Calculated properties

At the HSE06 on r2SCAN geometries level, an O atom (bonded to 2 In, 1 Ga and 1 Zn; 3.53 Å from the defect) at interstitial H (charge +1; as a hydroxyl; nearest metals In at 2.5 Å, Ga at 2.5 Å, Zn at 2.9 Å, In at 2.9 Å and In at 3.1 Å) in amorphous In-Ga-Zn oxide (In:Ga:Zn = 5:1:3) (remark: such values missed their lab check; a learned potential made the glass; includes a lasting rearrangement of the glass) shows a ¹⁷O C_Q of -3.11 MHz.

According to r2SCAN+rVV10, CoCp(CO)2 adsorbed on W(110), with half a layer of O in threefold hollows (2×1) (coverage 0.88 per nm², intact) (remark: at best metastable, as a reacted form is lower in r2SCAN+rVV10) has a substrate deformation energy E_def,sub of 0.75 eV, an E(adsorbate in adsorbed geometry) − E(relaxed free adsorbate) of 3.59 eV, an adsorbate-surface interaction energy E_int at the adsorbed geometry of -6.40 eV and a nonlocal dispersion contribution to the adsorption energy of -0.90 eV.

According to PBEsol on HSE06 geometries, a C dangling bond (backed by three Si) with P in place of the C (charge 0; 0.3 Å into the 4H-SiC from the interface at the C face (000-1) of 4H-SiC; nearest its centre are P at 0.0 Å, Si at 2.2 Å and Si at 2.2 Å) in a stack of SiO2 on polar 4H-SiC surfaces (remark: atoms' shifts narrowly missed their lab check; one small model of the interface) has an initial-state shift in the 2p binding energy of one silicon atom caused by the defect centered 3.2 Å away of -0.05 eV, an initial-state shift in the 1s binding energy of one oxygen atom caused by the defect centered 3.4 Å away of 0.01 eV and an initial-state shift in the 2p binding energy of one silicon atom caused by the defect centered 3.5 Å away of -0.03 eV.

At the r2SCAN+rVV10 level, 2L InS with parallel GaSe-type layers, sliding AbbA BccB → AbbA CaaC (site letters run upward through the stack, cations lowercase and anions uppercase) (remark: not checked against measurements) shows a change in the electrostatic potential discontinuity, top-side minus bottom-side vacuum of -34.3 mV, a switchable 2D sheet polarization (half the size of the change in dipole per area normal to the plane) of 0.152 pC/m, a binding energy between the layers of 15.12 meV/Å², a barrier to relative in-plane translation of the layers of 19.38 meV per unit cell, a sliding barrier per area ΔE/A of 1.505 meV/Å² and a peak shear stress between the layers of 341 MPa.

According to r2SCAN+rVV10, the removal of one surface atom as SiF4(g) on rearranged, otherwise clean β-Si3N4(0001) slab with HF adsorbed at an areal density of 9.3 nm⁻² (1.50 nm^2 surface supercell) (remark: not checked against measurements; a rebuilt layer, which a real surface needn't reach; an upper bound) has a ΔE_removal at the most favorable site found, with any ligands drawn from the surface of 2.20 eV.

At the level of a mean-field microkinetic model on r2SCAN+rVV10//rev-vdW-DF2 (worse than guessing on published processes), thermal ALD of Cu on Cu(111) from Cu(hfac)2, then CH3CH2OH (doses: 10 Pa for 2 s then 100 Pa for 10 s, with 5 s purges, hfac: hexafluoroacetylacetonate) (remark: this model missed its lab check; the precursor already loosens a ligand as it lands; the model has no sink for the precursor's carbon, so any that stays limits growth; no growth of Cu, with solid C favoured; that may be false, as this functional puts deposition too far uphill) shows a net Cu loading per cycle at T = 300 °C of 0.00 atoms/nm² and a net Cu loading per cycle at T = 400 °C of 0.00 atoms/nm².

At the ωB97M-V/SMD//B3LYP-D4 with no outer waters level, the displacement of 3 H2O from [Ge(H2O)4]²⁺(aq) by C4H4O6²⁻(aq) to form [Ge(C4H4O6)(H2O)](aq) (ligand, in any protonation state: L-tartrate) (remark: this method missed its lab check; the method's mean absolute error on like measurements is 9.3 log units) shows a log K for binding at 25 °C of 26.7 and a ΔrG° at 25 °C of -152.6 kJ/mol.

According to HSE06, Sn on Al's site in Ga3AlP4 (P-43m) (an ordered alloy) (remark: a further charge may be stable; this method missed its lab check) has a maximum stable charge state of 1 e and a lower end of the stable charge-state range of 0.00 e.

At the HSE06 on r2SCAN geometries level, an O atom (bonded to 4 In at 2.15 to 2.25 Å) in amorphous In-Ga-Zn oxide (In:Ga:Zn = 4:1:1) (defect-free, quenched sample 7) (remark: such values missed their lab check; a learned potential made the glass) shows a ¹⁷O C_Q of 2.70 MHz.

According to HSE06, F-decorated O vacancy near the interface of amorphous Al2O3 on amorphous SiO2 (at a depth of 1.7 Å in amorphous SiO2 from interface 1) (remark: one site in one model; includes a wider rearrangement of the stack; not checked against measurements) has an energy released on binding a free F atom, with the Fermi level at the conduction-band minimum of amorphous Al2O3 of 5.18 eV.

At the r2SCAN+rVV10 level, an O atom (bonded to C and Si, and to Zr of the surface) of intact adsorbed SiMe3(OMe) on bare monoclinic ZrO2(-111) (coverage 0.75 per nm²) (remark: at best metastable, as a reacted form is lower) shows an O–C bond length of 1.45 Å, an O–Si bond length of 1.70 Å, an O–Zr bond length to the surface of 2.38 Å and a z coordinate relative to the highest non-hydrogen atom of the slab without adsorbate of 1.3 Å.

According to HSE06, platinum on the gallium site (PtGa) in gallium arsenide (charge -2, spin 1/2, about Cs symmetry, nucleus: Ga with 4 As at 2.43 to 2.47 Å, 3.84 Å from the atom with the most spin, mean of 2 alike) (remark: the isotropic part lacks core polarization) has an isotropic hyperfine parameter a(⁶⁹Ga) of 126 MHz and a ⁶⁹Ga anisotropic hyperfine parameter b (A∥ = a + 2b) of 5.32 MHz.